Calculated properties

HSE06 run on trigonal Si3C (space group P-3m1), neutral C vacancy (V_C), 32-atom cell, Si-rich growth conditions (remark: doubtful: it includes the strain energy of another functional's geometry) finished: defect formation enthalpy ΔH_f = 0.80 eV
rVV10 run on In3GaSe4 (space group R3m), Te substituting for Se (site 3 of 4), 1 in 16 finished: energy of substitution = 0.32 eV
PBEsol run on orthorhombic TiMoCo6 (space group Pmm2) finished: net magnetization = 0.21 Bohr magnetons per atom
r2SCAN run on CoPdP (space group P4/nmm), (100) surface, 5.3 Å film finished: surface energy γ = 1.81 J/m^2
PBEsol run on tetragonal iron (Fe) (space group I4/mmm) (remark: doubtful) finished: spin polarization ratio near the Fermi energy = -0.63 %
rev-vdW-DF2 run on Ti2TaNbC4 (space group I4/mmm), neutral Ti vacancy, 32-atom cell finished: DOS within ~0.4 eV of E_F = 0.291 states/eV per atom
HSE06 run on tetragonal RhNi4 (space group I4/mmm), (110) slab, d_slab = 3.6 Å (remark: doubtful: it includes the strain energy of another functional's geometry) finished: surface energy γ = 1.66 J/m^2
PBEsol+D3(BJ) run on Cd3Hg3S4Se2 (space group P1) (remark: doubtful: it includes the strain energy of another functional's geometry) finished: E_f = -0.37 eV/atom
PBEsol run on Heusler MnCo2Ge, Ti at the Ge position (Ti_Ge), substitution level 1/8 finished: DOS within ~0.4 eV of E_F = 0.409 states/eV per atom, spin polarization ratio near the Fermi energy = 65.13 %, net spin magnetization integrated over the cell = 40 μ_B, maximum local spin moment = 3.101 μ_B
HSEsol run on Mo4As3P (space group Pm) finished: calculated band gap = 0.00 eV
r²SCAN+D3(BJ) run on monoclinic thallium(III) chloride (TlCl3) (space group C2/m) finished: shear modulus (VRH average) = 6.96 GPa, Young's modulus E in the Hill approximation = 18.00 GPa, isotropic Poisson ratio (VRH) = 0.293
MS1 run on monoclinic SrHOBr (space group C2/m), (010) slab, d_slab = 10.6 Å (remark: doubtful: it includes the strain energy of another functional's geometry) finished: surface energy γ = 0.40 J/m^2